Zr2Ca3O7 in Cmcm by an optimally tuned hybrid (PBE-based, with a spin-orbit correction) → calculated Eg,dir − Eg,fund (OT hybrid functional) 0.00 eV
PbSb2O6-type SrSb2O6 in P-31m by an optimally tuned hybrid (PBE-based, with a spin-orbit correction) → calculated Eg,dir − Eg,fund (OT hybrid functional) 0.22 eV
SnAg2TeS2 in Cmc2_1 by an optimally tuned hybrid (PBE-based, with a spin-orbit correction) → calculated Eg,dir − Eg,fund (OT hybrid functional) 0.00 eV
AlIn2P3 in Cc by an optimally tuned hybrid (PBE-based, with a spin-orbit correction) → calculated Eg,dir − Eg,fund (OT hybrid functional) 0.00 eV